Simulation summary

r2SCAN meta-GGA gives Ge4SiSn3 (#38) a unit cell dimension a of 4.230 Å, a unit cell dimension b of 8.467 Å, a unit-cell edge length c of 12.03 Å, a ρ_calc of 5.201 g/cm³ and a mean nearest-neighbour distance of 2.535 Å. DFT (PBEsol) gives rhombohedral Sb (R-3m) (+1% biaxial strain in the (11-20) plane, other dimensions held) a lowest optical-branch frequency at the BZ center (negative for an imaginary mode) of 93.08 cm-1. DFT-LDA predicts that the Mn-Fe-Co compound MnFe2Co3 (#123) (+2.4% (110) biaxial strain) has a theoretical VBM–CBM gap of 0.00 eV. EAM (force field) gives the Ti-Au-Al compound TiAu4Al (#65) (remark: without LO-TO splitting) a top zone-centre optical mode of 206 cm-1.